Calculated properties

formula, space group, measured, functional, result
cubic Sr2Si, Fm-3m, -, "HSE06, of the electrons alone, at long wavelengths", refractive index anisotropy (Δn) 0.000; refractive index 3.000
BeTiO3, "R-3c, #167", -, "HSE06, of the electrons alone, at long wavelengths", refractive index anisotropy (Δn) 0.111; refractive index 2.247
SbI3Cl8, "P-1, #2", -, "r2SCAN, of the electrons alone", refractive index anisotropy (Δn) 0.494; refractive index 2.002
ferroelectric LiNbO3, "R3c, #161", "size of the birefringence = 0.0919 (single crystal, at 600 nm), refractive index = 2.2 (average index)", "HSE06, of the electrons alone, at long wavelengths", refractive index anisotropy (Δn) 0.064; refractive index 2.127
bismoclite (BiOCl), "P4/nmm, #129", "size of the birefringence = 0.03 (bismoclite, at 589 nm), refractive index = 2.15 (at 589 nm, 298 K)", "HSE06, of the electrons alone, at long wavelengths", refractive index anisotropy (Δn) 0.388; refractive index 2.215
SiOSe, Cmc21, -, "r2SCAN, of the electrons alone", refractive index anisotropy (Δn) 0.514; refractive index 1.972
MgCN2, "P63/mmc, #194", -, "HSE06, of the electrons alone, at long wavelengths", refractive index anisotropy (Δn) 0.505; refractive index 1.785
Ba(SeCN)2, "C2/c, #15", -, "r2SCAN, of the electrons alone, at long wavelengths", refractive index anisotropy (Δn) 0.311; refractive index 1.871
NiGe2Se4, "P2/m, #10", -, "r2SCAN, of the electrons alone", refractive index anisotropy (Δn) 0.707; refractive index 3.041
ThMg2C2, "P-3m1, #164", -, "HSE06+D3, of the electrons alone, at long wavelengths", refractive index anisotropy (Δn) 0.257; refractive index 3.444
KLiTiO3, C2/c, -, "HSE06, of the electrons alone, at long wavelengths", refractive index anisotropy (Δn) 0.189; refractive index 1.785
Pb3Br4Cl10, "C2/m, #12", -, "r2SCAN, of the electrons alone, at long wavelengths", refractive index anisotropy (Δn) 0.916; refractive index 2.154
AgGaGeSe4, "I-4, #82", -, "r2SCAN, of the electrons alone, at long wavelengths", refractive index anisotropy (Δn) 0.023; refractive index 2.695
BaHgO2, "R-3m, #166", -, "HSE06, of the electrons alone, at long wavelengths", refractive index anisotropy (Δn) 0.254; refractive index 1.789
Rb2(N3)I, "P4/mbm, #127", -, "r2SCAN, of the electrons alone, at long wavelengths", refractive index anisotropy (Δn) 0.122; refractive index 1.673
LuThO3Br, P4/nmm, -, "r2SCAN, of the electrons alone, at long wavelengths", refractive index anisotropy (Δn) 0.090; refractive index 2.071
LiBeSb, "Pnma, #62", -, "r2SCAN, of the electrons alone, at long wavelengths", refractive index anisotropy (Δn) 0.074; refractive index 3.390
RaZrS3, "Pm-3m, #221", -, "r2SCAN, of the electrons alone, at long wavelengths", refractive index anisotropy (Δn) 0.000; refractive index 2.912
CsGaSe3, "P21/c, #14", -, "r2SCAN, of the electrons alone, at long wavelengths", refractive index anisotropy (Δn) 0.226; refractive index 2.154
PbLaCuS3, "Cmcm, #63", -, "r2SCAN, of the electrons alone, at long wavelengths", refractive index anisotropy (Δn) 0.295; refractive index 2.900
LiCuS, "Cmcm, #63", -, "r2SCAN, of the electrons alone, at long wavelengths", refractive index anisotropy (Δn) 0.290
NaLiB2C2N2H6, P-3m1, -, "HSE06, of the electrons alone, at long wavelengths", refractive index anisotropy (Δn) 0.169; refractive index 1.542
ordered In0.5Al0.5BO3, "R-3, #148", -, "HSE06, of the electrons alone, at long wavelengths", refractive index anisotropy (Δn) 0.083; refractive index 1.785
NaClO2, "C2/c, #15", -, "r2SCAN, of the electrons alone, at long wavelengths", refractive index anisotropy (Δn) 0.271; refractive index 1.616
Hg(SCN)2, "C2/m, #12", -, "r2SCAN, of the electrons alone", refractive index anisotropy (Δn) 0.636; refractive index 1.944
LiNbF6, "R-3, #148", -, "r2SCAN, of the electrons alone, at long wavelengths", refractive index anisotropy (Δn) 0.005; refractive index 1.518
K2AuBi, Cmcm, -, "r2SCAN, of the electrons alone, at long wavelengths", refractive index anisotropy (Δn) 0.837; refractive index 2.845
rhombohedral BiAlO3, R3c, -, "HSE06, of the electrons alone, at long wavelengths", refractive index anisotropy (Δn) 0.050; refractive index 2.260
NaAuSe, "Cmcm, #63", -, "r2SCAN, of the electrons alone, at long wavelengths", refractive index anisotropy (Δn) 0.537; refractive index 2.432
Ba2ZrSeS3, Immm, -, "r2SCAN, of the electrons alone, at long wavelengths", refractive index anisotropy (Δn) 0.202; refractive index 2.592
KTlCl2, "P4/mmm, #123", -, "r2SCAN, of the electrons alone, at long wavelengths", refractive index anisotropy (Δn) 0.004; refractive index 1.816
ScPS4, P-1, -, "r2SCAN, of the electrons alone, at long wavelengths", refractive index anisotropy (Δn) 0.455; refractive index 2.345